BP (P6̄m2, no. 187) / rev-vdW-DF2 / density: 2.171 g/cm³ / mean distance to the nearest neighbour: 1.853 Å / lattice constant a: 3.210 Å / lattice constant c: 7.165 Å / mean distance from the P site to its 3 nearest neighbours: 1.853 Å [measured: BP (sphalerite, F-43m): density = 2.97 g/cm³ (theoretical (X-ray) density)]
Sc₃YIn₂Ga₃N₉ (P31m, no. 157) / PBEsol / density: 6.474 g/cm³ / mean distance to the nearest neighbour: 2.177 Å / lattice constant a: 5.505 Å / lattice constant c: 7.708 Å / mean distance from the Ga site to its 6 nearest neighbours: 2.177 Å
TiWCo₄ (F4̄3m, no. 216), -1% [110] uniaxial strain / PBE / density: 10.76 g/cm³ / mean distance to the nearest neighbour: 2.457 Å / shortest distance from Ti to its first shell of neighbours: 2.724 Å / longest distance from Ti to its first shell of neighbours: 2.867 Å / mean transverse strain: 0.288 %
SiO₂ (I4̄2d, no. 122), at a pressure of 8 GPa / PBE+D3(BJ) / density: 2.884 g/cm³ / mean distance to the nearest neighbour: 1.622 Å / shortest distance from Si to another atom: 1.622 Å [measured: SiO2 (phase not stated) at ambient pressure: density = 2.65 g/cm³ (crystalline)]
FeNiS2 (Fd-3m) / LDA / density: 5.898 g/cm³ / mean distance to the nearest neighbour: 2.315 Å / lattice constant a: 9.302 Å / mean distance from the Fe site to its 6 nearest neighbours: 2.347 Å
Ag₂TaNbO₆ (R3̄, no. 148) / PBEsol / density: 8.144 g/cm³ / mean distance to the nearest neighbour: 2.063 Å / lattice constant a: 5.469 Å / lattice constant c: 13.82 Å / mean distance from the Ag site to its 3 nearest neighbours: 2.353 Å
Cd₂SSe (P4/nmm, no. 129), at a pressure of 1.5 GPa / rVV10 / density: 6.308 g/cm³ / mean distance to the nearest neighbour: 2.735 Å / mean distance from the Cd site to its 3 nearest neighbours: 2.778 Å
Cd4Sb6ICl (C2) / r²SCAN / density: 5.550 g/cm³ / mean distance to the nearest neighbour: 2.782 Å / lattice constant a: 8.799 Å / lattice constant b: 10.47 Å / lattice constant c: 8.889 Å / β of the conventional cell: 101.2 °